AcPtAl4Si2 (space group P4/mmm)
functional: r²SCAN
unscreened plasma energy of free electrons: 4.03 eV
least unscreened plasma energy over polarisations: 2.36 eV
lowest plasmon: 15.25 eV
sunlight absorbed by an opaque piece: 45 %
daylight through a 10 nm film: 18 %
width of hyperbolic range: 0.00 eV

AgFeSi2O6 (space group C2/c)
functional: r2SCAN+U
bulk over shear modulus: 2.22
longitudinal sound speed: 6.77 km/s
transverse sound speed: 3.59 km/s
mean sound speed: 4.01 km/s
Debye temperature: 535 K
minimum lattice thermal conductivity: 1.6 W/(m K)

Sr3RhTi2O9 (space group P4/mmm)
functional: r²SCAN
volume: 12.0 Å³ per atom

Nb3Se4 (space group P6_3/m)
functional: r²SCAN
permittivity at 633 nm (ε1): 12
permittivity at 633 nm (ε2): 10